We ran DD-r2SCAN on O substituting for C adjacent to C on the Si site in 4H-SiC (space group No. 186) (lowest formation energy configuration for each q) (remark: not checked against measurements) and found that its lowest principal value of the elastic dipole (positive if it expands the crystal) (charge 0) is -20.2 eV, its middle principal value of the elastic dipole (positive if it expands the crystal) (charge 0) is -19.0 eV and its highest principal value of the elastic dipole (positive if it expands the crystal) (charge 0) is 5.1 eV. We ran hybrid DFT (HSE06) on Os substituting for Hf in monoclinic HfO₂ (lowest formation energy configuration for each q) (remark: the supercell may bias an open shell's anisotropy; not checked against measurements) and found that its lowest principal value of the elastic dipole (positive if it expands the crystal) (charge 0) is -9.5 eV, its middle principal value of the elastic dipole (positive if it expands the crystal) (charge 0) is -1.3 eV and its highest principal value of the elastic dipole (positive if it expands the crystal) (charge 0) is 2.5 eV.